crystal  space group  system  functional  remark  result
C2 N1 Zr3  P-3m1  -  PBEsol  -  theoretical bandgap energy 0.00 eV
Br6 Fr2 Pd1  Fm-3m  neutral Fr-site vacancy (V_Fr), 36-atom supercell, referenced to the pure elements  r2SCAN  -  E_f 5.49 eV
NaLi2MoO3F3  R3  -  vdW-DF3-opt1  doubtful  electron effective mass m* 4.96 m₀
I2 K1 Tl1  R-3m  (11-20) surface, 12.3 Å thin film  LDA  -  electron affinity 2.65 eV
Ni4 Pd1 V1  F-43m  -  BEEF-vdW  -  density of states within about 0.4 eV of the Fermi energy 1.049 states/eV per atom
Co1 Ru4 Ta2 Ti3  P4mm  (110) surface, 6.4 Å thin film  PBEsol  -  surface energy per unit area 2.52 J/m²
Sr3TaTi2O9  P-3m1  neutral Ta-on-Sr antisite (site 1 of 2), 45-atom cell  r2SCAN  -  density of states within about 0.4 eV of the Fermi energy 0.223 states/eV per atom
Ag1 Ca1 H6 Rh1  F-43m  substitutional Na on the Ca site (Na_Ca), 1 of 8 replaced  HSE06  -  theoretical width of the largest electronic gap close to EF 3.199 eV; theoretical HOMO-LUMO energy gap ΔEHL 0.000 eV; max. atomic spin moment ms 0.053 μB
Hf2Ta3Mo3C8  P1  -  HSE06  -  density of states within about 0.4 eV of the Fermi energy 0.214 states/eV per atom
MnCo2Sn  Fm-3m  Ag substituting for Mn, 25% Ag  PBEsol  -  a 5.943 Å; average of the 8 shortest interatomic distances from the doping site 2.624 Å; relative variation of the volume per atom 2.147 %
Co1 In8 Y2  Cmmm  substitutional Hf on the Y site (Hf_Y), 1 of 6 replaced  HSE06  -  substitution energy 1.56 eV
stannite Cu2HgSnTe4  -  substitutional Sb on the Sn site (Sb_Sn), 1 of 4 replaced  GAM  -  theoretical HOMO-LUMO energy gap ΔEHL 0.000 eV